Computed values

| compound | space group | system | method | remark | result |
|---|---|---|---|---|---|
| Ca₄GeN₄ | P2₁/c | Ni atom occupying a Ge lattice site | r2SCAN with HSE06 band edges | further charges may be stable | transition level above valence band (-1/-2) 2.43 eV; transition level below conduction band (-1/-2) 0.03 eV |
| Na₂VO₈P₂ | P2₁/c | (100) face, top layer O (out of NaO), then Na (out of NaO) and OP | r2SCAN+U | - | surface energy 0.58 J/m2 |